{"compound": "hexagonal C₃H₁₆F₇N", "space_group": "P6₃", "method": "HSE06", "computed band gap [eV]": 9.47}
{"compound": "tetragonal AcLa₂O₄Br", "space_group": "P4/mmm", "method": "HSE06", "computed band gap [eV]": 3.77}